Simulation summary

GAM predicts that Sn substituting for P in rock-salt InP (Fm-3m) (1 in 27) (remark: doubtful) has a density of states within about 0.4 eV of the Fermi level of 0.423 states/eV per atom.

mBEEF gives Mg4Sc4CoNi (Cmmm, no. 65) a density of states within about 0.4 eV of the Fermi level of 0.557 states/eV per atom and a spin polarisation near the Fermi level of -8.64 %.

DFT (PBEsol) predicts that the (001) GeO2 surface (C2/m, no. 12) (15.1 Å film) has an ionization energy of 8.3 eV.

SOGGA gives a Sn_{Sb} center (4-fold site) in La2IrNi4Sb3 (P-4m2, no. 115) (8.33% Sn) a density of states within about 0.4 eV of the Fermi level of 0.870 states/eV per atom.

vdW-DF3-opt2 gives GeSbF5 (P1, no. 1) (remark: doubtful: it relaxed to a cell whose proportions differ from the given one's by over 8%) a formation energy of -2.3 eV per atom.

SOGGA predicts that Co3PdNi2 (P3m1, no. 156) has a density of states within about 0.2 eV of the Fermi level of 1.108 states/eV per atom, a spin polarisation near the Fermi level of -69.79 % and a largest spin moment on one atom of 1.805 μB.

rVV10 gives Ni substituting for Sb in rhombohedral Sb2Te3 (R-3m) (1 in 14) a net spin moment of the cell of 1.074 μB and a largest spin moment on one atom of 0.608 μB.

PET-OMat-S (machine-learned potential) gives a V_{Ta} (q = 0) center (6-fold site) in KTaO3 (C2/c, no. 15) (40-atom cell, from the pure elements) a formation energy of 11.4 eV.

r2SCAN meta-GGA predicts that RhAsS (P2_13, no. 198) has a lattice constant a of 5.808 Å, a density of 7.115 g/cm³, a mean distance to the nearest neighbour of 2.337 Å and a shortest distance between two atoms of 2.296 Å. Measurements on RhAsS (pyrite-type derivative) find a density of 7.22 g/cm³ (298 K, X-ray density).

HSE06 hybrid DFT predicts that a C_{N} center (site 3 of 3) in B3N2P (C222, no. 21) (1 in 8) (remark: doubtful: it includes the strain energy of another functional's geometry) has a substitution energy of 2.6 eV.

DFT (PBEsol) predicts that a P_{Se} center (next to 1 Cd and 3 Mg) in MgCdZnSe3 (P3m1, no. 156) (1 in 12) (remark: doubtful: the moment doesn't fit the electron count, so bands are partly filled on this k-mesh) has a net spin moment of the cell of 0.591 μB and a largest spin moment on one atom of 0.203 μB.

SevenNet-l3i5 (machine-learned potential) predicts that Rb2AcOsO6 (Fm-3m, no. 225) has a formation energy of -1.8 eV per atom.